| Compound | Case | Method | Remark | Result |
|---|---|---|---|---|
| (101) surface of α-cristobalite SiO2 with 4.9 fluorine atoms per square nanometer | etch step (*O)2SiF2 + ClF3(g) → (*O)SiF3 + *OClF2 (ClF3 breaking the Si-O back bond; once the site has reacted with 1 HF), 1.63 nm² supercell | HSE06-D3(BJ)//r2SCAN+rVV10 | r2SCAN+rVV10 missed its lab check on barriers; a lower path may exist | Ea (from the adsorbed state) 0.99 eV; transition state energy ETS referenced to the free reactants 0.73 eV; overall activation barrier ΔE‡ (largest uphill difference between any state and a subsequent one) 1.02 eV |
| Si(111), with one OH on each top Si atom | reaction O-H* + MoO2Cl2 → O-MoO2Cl* + HCl (first ligand exchange), 1.15 nm² cell | HSE06-D3(BJ)//r2SCAN+rVV10 with a ωB97M-V cluster correction | r2SCAN+rVV10 missed its lab check on barriers | Ea from the adsorbed state 0.98 eV; relative energy of the transition state (zero = separated reactants) -0.07 eV; reverse barrier from the adsorbed products 0.83 eV; overall barrier height, largest energy difference between any state and a later, higher one, counting desorption 0.98 eV |